According to SevenNet-0 (machine-learned potential), CoCaSb2 [#129] has a lowest ω_opt(Γ) (< 0 if imaginary) of -44.31 1/cm. At the PBEsol+DMFT level, NiGd2SrO5 [#71] (at the lattice parameters of BaGd2NiO5) shows a largest paramagnetic-state d-shell local moment at long times of 1.835 Bohr magnetons and a max. d-shell μ_inst of 1.888 Bohr magnetons. At the EV93 level, Ca3CdO4 [Pmmm] shows a calculated minimum vertical band gap of 3.048 eV. According to hybrid DFT (HSE06), ordered Mg0.25Cd0.75Se [#12] has a calculated energy band gap of 0.67 eV. According to HSE06+D3(BJ), AgS2TaO7 [Cmcm] (+1.6% biaxial strain in the (100) plane, other dimensions held) has a calculated energy band gap of 3.63 eV. At the PET-MAD-S 1.6+D3(BJ) (machine-learned potential) level, MgNa2SiS4 [#121] (at the lattice parameters of Na2MgGeS4) shows a bulk modulus K of 34 GPa. At the PET-MAD-S 1.6 (machine-learned potential) level, zircon-type VScO4 (uniaxially strained by -1.2% along [001]) shows an E_strain of 1.461 meV atom⁻¹ and a uniaxial stress σ (positive in tension) of -3.267 GPa. According to SevenNet-0 (machine-learned potential), WAs4 [#15] (remark: doubtful: it relaxed to a cell whose proportions differ from the given one's by over 8%; without LO-TO splitting) has a top zone-centre optical mode of 237 1/cm. At the HSEsol level, UCr2 [Imma] shows a near-Fermi-level density of states (DOS, window half-width ≈ 0.2 eV) of 0.997 states/eV per atom. According to DFT (r2SCAN), Hf3ZrO2Te2 [P3m1] has a bulk modulus K of 127 GPa. At the hybrid DFT (HSE06) level, ZrPbAl2O6 [#146] (R3 ordered phase, 50% dissimilar pairs) (remark: doubtful: it includes the strain energy of another functional's geometry) shows an E − E(R3 order, 100% unlike pairs) of 58.66 meV atom⁻¹. According to WC, Sc4GeTe3 [#221] (remark: doubtful) has a near-Fermi-level density of states (DOS, window half-width ≈ 0.2 eV) of 0.457 states/eV per atom. According to SevenNet-0 (machine-learned potential), Sn2Cu3NiCo2 [#6] has a bulk modulus K of 129 GPa. At the DFT (r2SCAN) level, Ni2PdLa3 [#123] shows a bulk modulus K of 70 GPa. At the DFT (r2SCAN) level, ordered Ge0.875Si0.125 [#215] shows a V/N of 22.4 Å^3/atom. According to vdW-DF2, CrB-type MnB (biaxially strained by +1.6% in the (010) plane) has a near-Fermi-level density of states (DOS, window half-width ≈ 0.2 eV) of 0.711 states/eV per atom, an average Fermi velocity of 2.410 10⁵ m/s, a spin polarization near EF of 23.12 % and a largest local spin magnetic moment μ_spin of 1.622 Bohr magnetons.